DFT results

crystal  space group  system  functional  remark  result
cubic HfWMn₄  F4̄3m  under uniaxial strain of +4.5% in the [111] direction, other dimensions fixed  DFT-PBEsol  doubtful: the average over energy may be far from the value at the Fermi level itself, and can even change the other way  electronic density of states near the Fermi level (within about 0.2 eV) 1.686 states/eV per atom
cubic Ag₂HfSO₆  Fm3̄m  external pressure of 7.5 GPa  HLE17  -  CBM effective mass 0.54 m0
orthorhombic W₄Ru₃Al  Pmmm  -  MACE-MPA-0 (machine-learned potential)  -  lowest zone-center optical phonon frequency (negative if imaginary) -123.2 cm-1
orthorhombic Ge₂N₂O  Cmc2₁  uniaxial strain ε = -0.75% along [100]  DFT-r2SCAN  -  energy difference ΔE with respect to the unstrained lattice 0.394 meV atom⁻¹; σ (uniaxial, tension positive) -1.290 GPa
orthorhombic CdHg₃MgSe₅  Imm2  external pressure of 3 GPa  DFT (LDA)  -  calculated bandgap 0.00 eV
orthorhombic CaCd₂SSe₂  Imm2  -  PET-OMat-S (machine-learned potential)  -  lowest zone-center optical phonon frequency (negative if imaginary) 39.94 cm-1
Al7P2N3Sb2  Cm  -  PET-MAD-S 1.6 (machine-learned potential)  -  ΔE_f -0.61 eV/atom
Al7N3P3As  Imm2  on the lattice of Ga7N3P3As  DFT-r2SCAN  -  avg. NN distance r_NN 2.161 Å; average first-shell bond length around the Al site 2.197 Å
tetragonal CdY₂GaO  P4/mmm  -  DFT-HSE06  doubtful: it includes the strain energy of another functional's geometry  ΔE_f -1.20 eV/atom
NiCr2TiO6  R3  -  DFT-PBEsol  without LO-TO splitting  highest phonon wavenumber at q = 0 (without LO–TO splitting) 633 cm-1
monoclinic Sr₂AgTl  P2₁/m  -  DFT-PBEsol  -  ΔE_f -0.32 eV/atom
AsS2  P42nm  -  optB88-vdW  -  calculated bandgap 0.00 eV
orthorhombic SnCd₃SeTe₃  Amm2  -  PET-MAD-S 1.6 (machine-learned potential)  -  volume 32.9 Å3/atom
tetragonal AgCu₃Au₃  I4mm  -  MACE-MPA-0 (machine-learned potential)  -  ΔE_f 0.00 eV/atom
tetragonal BaAu₂F₁₂  P4̄m2  -  rev-vdW-DF2  -  ΔE_f -1.56 eV/atom
tetragonal MnAgIn₂Te₄  I4̄2m  -  DFT-HSE06  -  electronic density of states near the Fermi level (within about 0.2 eV) 0.306 states/eV per atom; spin polarisation near the Fermi level -64.15 %; largest on-site spin moment 4.393 Bohr magnetons